Computed values

Formula; Case; Functional; Site spin magnetisation (Voronoi-cell integration) [electrons]
silicon (Si); (Zn_Si–V_Si) defect complex, charge -1, spin 1/2, about Cs symmetry, nucleus: Si with 3 Si at 2.35 to 2.39 Å and 1 Zn at 2.73 Å, 5.51 Å from the atom with the most spin; DD-PBE0 on HSE06 geometries; 0.167